compound & system & method & remark & average QTAIM charge of the Si atoms directly bonded to it before the impulse [e] \\
\hline
HF-modified H-Si(111) (originally one H on each top Si, 2.6 HF/nm² added) & recoil ejection of H from the surface, T = 0 K, cell area A = 1.15 nm², outward recoil ⊥ surface, H bound to 1 surface Si, height −1.44 Å relative to the topmost atom & DFT-r2SCAN & Bader's method divides the host's own bonds unreliably & 1.31 \\